Calculated properties

Ta5C3N in Cm, No. 8
functional: r2SCAN
mass per unit volume: 14.77 g cm⁻³
formation energy ΔE_cp relative to the most competing phases: 71 meV atom⁻¹
atomization energy per atom: 8.28 eV atom⁻¹
total DOS at the Fermi energy: 0.28 per eV per atom

Cu5SiAsS7 in P21
functional: r2SCAN
mass per unit volume: 4.30 g cm⁻³
formation energy ΔE_cp relative to the most competing phases: 43 meV atom⁻¹
atomization energy per atom: 3.79 eV atom⁻¹

TaO2F in Imma
functional: r2SCAN+rVV10
mass per unit volume: 6.53 g cm⁻³
formation energy ΔE_cp relative to the most competing phases: 11 meV atom⁻¹
atomization energy per atom: 7.00 eV atom⁻¹

CsK6Lu7Hf5O24 in P1, No. 1
functional: r2SCAN
mass per unit volume: 6.47 g cm⁻³
formation energy ΔE_cp relative to the most competing phases: 49 meV atom⁻¹
atomization energy per atom: 6.43 eV atom⁻¹

NaSi2N3 in Cmc21
functional: r2SCAN
mass per unit volume: 3.18 g cm⁻³
formation energy ΔE_cp relative to the most competing phases: -132 meV atom⁻¹
atomization energy per atom: 5.35 eV atom⁻¹

BiNb6O10(AsO4)5 in P-4, No. 81
functional: r2SCAN+rVV10
mass per unit volume: 5.16 g cm⁻³
formation energy ΔE_cp relative to the most competing phases: 73 meV atom⁻¹
atomization energy per atom: 5.50 eV atom⁻¹

NaSc3B4Sb2 in P-3m1
functional: r2SCAN
mass per unit volume: 4.83 g cm⁻³
formation energy ΔE_cp relative to the most competing phases: 144 meV atom⁻¹
atomization energy per atom: 5.01 eV atom⁻¹
total DOS at the Fermi energy: 0.35 per eV per atom

InMoAs22Te12Se24 in P1, No. 1
functional: r2SCAN+rVV10
mass per unit volume: 5.61 g cm⁻³
formation energy ΔE_cp relative to the most competing phases: 21 meV atom⁻¹
atomization energy per atom: 2.97 eV atom⁻¹
total DOS at the Fermi energy: 0.00 per eV per atom

BaLaZr3Ru2SnS in P4/nmm, No. 129
functional: r2SCAN
mass per unit volume: 6.66 g cm⁻³
formation energy ΔE_cp relative to the most competing phases: 30 meV atom⁻¹
atomization energy per atom: 5.71 eV atom⁻¹
total DOS at the Fermi energy: 0.30 per eV per atom

Sc17InTe9S18 in Imm2, No. 44
functional: HSEsol
mass per unit volume: 3.92 g cm⁻³

CaPbTe2 in I4_1/amd, No. 141
functional: r2SCAN+rVV10
mass per unit volume: 6.27 g cm⁻³
formation energy ΔE_cp relative to the most competing phases: 13 meV atom⁻¹
atomization energy per atom: 3.78 eV atom⁻¹

Sc4Hf11NbN16 in P4/mmm
functional: LDA
mass per unit volume: 11.62 g cm⁻³
formation energy ΔE_cp relative to the most competing phases: 16 meV atom⁻¹
total DOS at the Fermi energy: 0.30 per eV per atom

MgNiRhIn in F-43m, No. 216
functional: r2SCAN
mass per unit volume: 8.31 g cm⁻³
atomization energy per atom: 3.92 eV atom⁻¹
total DOS at the Fermi energy: 0.611 per eV per atom

KSr7Ir4Ta4O24 in P-4, No. 81
functional: r2SCAN
mass per unit volume: 8.34 g cm⁻³
formation energy ΔE_cp relative to the most competing phases: 10 meV atom⁻¹
atomization energy per atom: 6.16 eV atom⁻¹
total DOS at the Fermi energy: 0.27 per eV per atom

Na2Mg5Al18O32F2 in R3m, No. 160
functional: r2SCAN
mass per unit volume: 3.22 g cm⁻³
formation energy ΔE_cp relative to the most competing phases: 31 meV atom⁻¹
atomization energy per atom: 6.07 eV atom⁻¹

CsSc12Te15 in P-62m, No. 189
functional: r2SCAN+rVV10
mass per unit volume: 4.90 g cm⁻³
formation energy ΔE_cp relative to the most competing phases: 35 meV atom⁻¹
atomization energy per atom: 4.58 eV atom⁻¹
total DOS at the Fermi energy: 0.31 per eV per atom